PBE+D3(BJ) gives W4Se5Te3 (P3m1) an electron effective mass of 0.47 m_0.

GGA-PBE gives Cs2YAgF6 (Fm-3m, #225) an electron effective mass of 0.56 m_0.

CHGNet 0.3.0 (machine-learned potential) predicts that NaAg3Li4S4 (P-43m, #215) (+1% biaxial strain in the (001) plane) has a strain energy E_s of 0.435 meV/atom and an average in-plane stress (tensile positive) of 0.366 GPa.

GGA-PBEsol gives W3Mo2N5 (Amm2, #38) (+1.6% biaxial strain in the (100) plane) a d_max from N to its first coordination shell of 2.226 angstrom and a lattice strain Δd/d_0 of the (100) planes of -1.030 %.

GGA-PBE gives Pb4CdSe3Te2 (Cm, #8) a polycrystalline shear wave velocity of 1.314 km s⁻¹ and a Debye temperature from elastic wave velocities of 140.7 K.

AM05 gives Ag2PdGeO4 (I-4m2, #119) an average volume per atom of 12.1 Å³ per atom.

DFT-LDA gives SnGeSi2O8 (Pm, #6) (-1% biaxial strain in the (010) plane) a strain energy E_s of 2.631 meV/atom and an average in-plane stress (tensile positive) of -4.791 GPa.

r2SCAN meta-GGA predicts that TiNbN2 (P-6m2, #187) has a calculated E_g of 0.00 eV.

r2SCAN meta-GGA gives delta-NbNi3 (+2.4% biaxial strain in the (010) plane, other dimensions held) a density of states within about 0.2 eV of the Fermi energy of 0.641 states/eV per atom, a strain energy E_s of 20.66 meV/atom and an average in-plane stress (tensile positive) of 11.24 GPa.

GGA-PBEsol gives SiGe (P63mc) a lattice parameter a of 3.920 angstrom, a c-axis length of 12.88 angstrom, a D_calc of 3.904 g/cm3, a nearest-neighbor distance averaged over all atoms of 2.397 angstrom, a minimum distance from Si to its nearest neighbors of 2.382 angstrom and a d_max from Si to its first coordination shell of 2.423 angstrom.

GGA-PBE predicts that FePtSb (P-62m) has an average volume per atom of 17.1 Å³ per atom.

optB88-vdW predicts that Bi3Sb (Cm, #8) (+0.75% uniaxial strain along [100]) (remark: doubtful) has a density of states within about 0.2 eV of the Fermi energy of 0.089 states/eV per atom.

WC predicts that 4H-SiC (P6_3mc, #186) has an electron effective mass of 0.35 m_0. When SiC (P63mc) is measured, the electron mass is 0.4 m_e (4H, per valley with 3 valleys, used for Richardson constant on (0001)).

GGA-PBEsol predicts that ZrVC2 (R-3m, #166) has a density of states within about 0.2 eV of the Fermi energy of 0.453 states/eV per atom and a mean Fermi velocity ⟨v_F⟩ of 3.954 10⁵ m/s.

HSE06 hybrid DFT gives a sheet of H2ZnO2 a calculated E_g of 3.89 eV.

GGA-PBE predicts that Mg2GeSiN4 (Pc, #7) (+1.5% uniaxial strain along [010]) has an electron effective mass of 0.29 m_0.